DFT results

crystal; system; theory; remark; QCC C_Q for Zn-67 [MHz]
amorphous InGaZnO4 (a-InGaZnO4); "Zn atom (bonded to 4 O; 2.77 Å from the defect) at an O vacancy (charge +2; the missing O was bonded to 1 Ga and 2 Zn; nearest metals Zn at 1.9 Å, Ga at 2.1 Å, Zn at 2.6 Å, Zn at 2.8 Å and Zn at 3.3 Å)"; HSE06 on r2SCAN geometries; "such values missed their lab check; a learned potential made the glass"; 11.3